Simulation summary

1. CO⁺ + IrCl(CO)<sub>2</sub> + 2e⁻ fragmentation channel of gas-phase IrCl(CO)<sub>3</sub> under electron impact: PBE0-D3(BJ)//ωB97X-D3(BJ) (remark: not checked against measurements) thermochemical threshold energy at 0 K 15.54 eV
2. a bilayer of H-WSTe (Te-W-S from the bottom) on MoSe2 sliding from AbA BcB to AbA CaC stacking, sites lettered from the bottom, anions in capitals, strained to a common lattice: optB86b-vdW (remark: not checked against measurements; sensitive to the choice of valence shells) interlayer binding energy (in AbA CaC stacking) 25.66 meV/Å², sliding barrier (out of AbA CaC stacking) 20.86 meV per unit cell, sliding barrier per area (out of AbA CaC stacking) 2.189 meV/Å², sliding barrier (out of AbA BcB stacking) 11.48 meV per unit cell, peak interlayer shear stress (out of AbA CaC stacking) 542 MPa
3. non-crystalline In-Zn oxide of metal composition In:Zn = 1:3, Zn atom (bonded to 4 O at 1.91 to 2.05 Å), undefected host, quenched structure no. 2: HSE06 on r2SCAN geometries (remark: such values missed their lab check; a learned potential made the glass) quadrupole coupling C_Q of ⁶⁷Zn -20.1 MHz
4. Al3Sc [Pm-3m], W on Al's site, rich limits set by the pure elements or spontaneous vacancies, ignoring other compounds: RPBE on r2SCAN geometries (remark: not checked against measurements) solution energy (Al-rich, W from bulk W) 1.22 eV, solution energy (Sc-rich, W from bulk W) 0.64 eV
5. polar orthorhombic (Pca21) Hf0.5Zr0.5O2 with Er on 6.25% of the cation sites and compensating vacancies on 1.56% of the O sites, (111) film at -2% biaxial strain, one quasi-random Hf15Zr15Er2O63 cell, single domain, axis 1 the long one and 3 along the polarization as counted from fluorite: DFT-r2SCAN (remark: not checked against measurements) elastic constant C11 400 GPa, elastic constant C22 402 GPa, elastic constant C33 398 GPa, elastic constant C23 139 GPa, elastic constant C13 135 GPa, elastic constant C12 170 GPa
6. Pd on W's site in free-standing monolayer 2H-WS2: rev-vdW-DF2 (remark: a lower bound, as the guest's own compounds aren't counted; not checked against measurements) formation energy when neutral (W-rich, with Pd from fcc Pd) 4.78 eV, formation energy when neutral (S-rich, with Pd from fcc Pd) 2.29 eV
7. reaction Co(Cp)* → Co* + (Cp)* on Co/Si-terminated CoSi(100): optB88-vdW//rev-vdW-DF2 (remark: this method puts whole depositions too far uphill) reaction energy (each species adsorbed separately) 1.56 eV
8. monoclinic (P21/c) Hf0.5Zr0.5O2 with Sb on 12.5% of the cation sites and compensating vacancies on 3.12% of the O sites, stress-free, one quasi-random Hf14Zr14Sb4O62 cell: DFT (LDA) (remark: not checked against measurements) mean optical permittivity 5.44